DFT results

With DD-r2SCAN + one-dimensional multiphonon theory with HSE06 coupling, we obtain for the complex formed by substitutional Ca on the Hf site and the O vacancy in monoclinic hafnium dioxide (#14) (at the O site with 3 Hf neighbors (average distance 2.08 Å), spin moment 0 μB in the +2 charge state and 1 μB in the +1 charge state, with the +1 charge state in a metastable structure) (remark: one charge is never the lowest (negative U); from an extrapolated curve; other routes probably dominate; such values missed their lab check badly, and real capture can be far faster) a direct multiphonon-emission cross section for conduction-band electron capture at room temperature, q = +2 of 7e-17 cm².